DFT results

Calculations on Ga2PbTe (gallium lead telluride) (#122) (temperature: 300, mass of: Ga, mass: 114.8) with Boltzmann equation in r²SCAN+rVV10, with Ga's mass set to 114.8 yield an average phonon linewidth-to-frequency ratio at room temperature from the r2SCAN Boltzmann transport equation with the mass of one element modified of 1.53 %, a wave-like tunneling fraction of the lattice thermal conductivity at room temperature from the Boltzmann transport equation in r2SCAN with the mass of one element altered of 2.31 %, a 4-phonon to total scattering rate ratio τ_4ph⁻¹/τ_tot⁻¹ for heat-carrying modes with one element's mass rescaled (phonon BTE, r2SCAN, 300 K) of 22.4 % and a mean free path above which phonons carry half of the heat at room temperature (Boltzmann transport equation, r²SCAN, altered mass for one element) of 97.1 nm.

Calculations on HgLi2SiO4 (#31) with HSE06 yield a heat of formation of -2.04 eV atom⁻¹.

Calculations on a (110)-oriented surface of ordered Ge0.1875Si0.8125 (#1) with r²SCAN (remark: may be polar) yield a γ_surf of 1.57 J m-2.

Calculations on Ge2Te3 (P-3m1) with Ziman's formula (on r²SCAN's electron-phonon coupling, with PBEsol's spin-orbit correction) yield a r2SCAN phonon-limited temperature coefficient of resistivity α at room temperature with any correction for spin-orbit coupling of 0.342 % per K.

Calculations on the Ba-Pd-Sn compound BaPd2Sn (#62) with r²SCAN yield a cell volume per atom of 24.5 Å^3/atom.

Calculations on a (001)-oriented surface of Ti4N (titanium nitride) (#12) with r²SCAN yield an E_vac − EF of 4.20 eV.

Calculations on Li2CdGeO4 (Pmn21) with r²SCANh yield an optical dielectric constant of 3.16, a wavenumber of the lowest optical phonon at the Γ point of 73 cm⁻¹ and a highest Γ-point phonon frequency including LO–TO splitting of 818 cm⁻¹.

With r²SCAN, we obtain for In4Se3 (Pnnm) a bulk elastic modulus of 28 GPa.

Calculations on a (310)-oriented surface of ordered Mg0.75Hg0.25Te (#215) with r²SCAN+rVV10 yield a γ_surf of 0.53 J m-2.

Calculations on HfBeBi (P4/nmm) with G0W0@r²SCAN yield a G0W0 electron lifetime at 2 eV of 4.9 fs, an inelastic mean free path of electrons at 2 eV from one-shot GW of 1.5 nm, an inelastic mean free path of electrons at 5 eV from one-shot GW of 0.8 nm, a G0W0 quasiparticle lifetime of holes 2 eV below the Fermi level of 5.0 fs and an inelastic mean free path (IMFP) of 2 eV holes from G₀W₀ of 2.23 nm.

With r²SCAN, we obtain for a (105)-oriented surface of HoFe2Si2 (holmium iron silicide) (#139) a γ_surf of 1.90 J m-2.

Calculations on Föppl-structure Li2O2 with derived from AMSET without the carriers' screening of phonons (r²SCAN's bands fitted to HSE06's, with spin-orbit coupling), and from the phonons' Boltzmann equation (r²SCAN) yield a p-type zT_max at 600 K with κ_lat extrapolated from 300 K of 0.073.